According to DFT (r2SCAN), K4NaU3O12 in #229 has a partial DOS of U 6d states at EF per eV and U atom of 0.012, a partial DOS of U 5f states at EF per eV and U atom of 0.53 and a partial DOS of O 2p states at EF per eV and O atom of 0.65.

At the DFT (r2SCAN) level, Sc4IrPt3 in #47 shows a partial DOS of Sc 3d states at EF per eV and Sc atom of 0.41, a partial DOS of Ir 5d states at EF per eV and Ir atom of 0.25 and a partial DOS of Pt 5d states at EF per eV and Pt atom of 0.27.

According to DFT (r2SCAN), Sc3PtN in #62 has a partial DOS of Sc 3d states at EF per eV and Sc atom of 1.07, a partial DOS of Pt 5d states at EF per eV and Pt atom of 0.16 and a partial DOS of N 2p states at EF per eV and N atom of 0.039.

At the DFT (r2SCAN) level, Ta12Sn3Bi in #47 shows a partial DOS of Ta 5d states at EF per eV and Ta atom of 1.13, a partial DOS of Sn 5s states at EF per eV and Sn atom of 0.017, a partial DOS of Sn 5p states at EF per eV and Sn atom of 0.16, a partial DOS of Bi 6s states at EF per eV and Bi atom of 0.012 and a partial DOS of Bi 6p states at EF per eV and Bi atom of 0.093.